We ran HSE06 on r2SCAN geometries on a Ga atom (neighbours O at 1.83, 1.85, 1.86 and 1.98 Å; nearest metal Zn at 3.01 Å; 3.7 Å from the defect) at interstitial H (charge +1; as a hydroxyl; nearest metals Ga at 2.4 Å, Zn at 2.4 Å, Ga at 3.0 Å, Zn at 3.1 Å and Zn at 3.5 Å) in amorphous Ga-Zn mixed oxide with a molar Ga-to-Zn ratio of 1:1 (remark: such values missed their lab check; a learned potential made the glass) and found that its ⁷¹Ga quadrupolar coupling constant C_Q is 23.4 MHz and its EFG asymmetry parameter η is 0.66. When the elementary step CH₃CH₂OH* → CH₃CH₂O* + H* on the Ru(0001) surface precovered by 1.9 chd nm⁻² (1.59 nm² cell, chd: 1,3-cyclohexadiene) is calculated with harmonic transition-state theory on rev-vdW-DF2 (remark: this method missed its lab check on clean surfaces' barriers), the log10(k1/s⁻¹), forward step, T = 200 °C is 9.0, the log10(k1/s⁻¹), forward step, T = 300 °C is 9.7, the log10(k1/s⁻¹), forward step, T = 400 °C is 10.2 and the log10 of the reverse reaction rate per site in s⁻¹ at unit coverages and 300 °C is 3.0.